Calculated properties

When substitutional Co on the Al site (Co_Al) in w-aluminum nitride (charge -1, spin 3/2, about C3v symmetry, nucleus: N with 4 Al at 1.89 to 1.90 Å, 3.09 Å from the atom with the most spin) is calculated with DFT-HSE06, the smallest-magnitude principal value of the ¹⁴N hyperfine tensor is 0.35 MHz, the principal component of A(¹⁴N) with the second-largest magnitude is 0.35 MHz, the ¹⁴N hyperfine A-tensor eigenvalue with the largest absolute value is 1.25 MHz and the part of the ¹⁴N hyperfine constant a_iso due to core-electron spin polarization is -0.13 MHz.